First-principles data

[r²SCAN on HSE06 geometries] hexagonal BN, B_N–N_B, at the measured lattice, charge -1, spin 1/2, about C1 symmetry, nucleus: B with 3 N at 1.38 to 1.45 Å, 2.49 Å from the atom with the most spin (remark: this charge is never the stable one): boron-11 quadrupole coupling constant (QCC) = 3.65 MHz, local spin population from Voronoi analysis = 0.037 electrons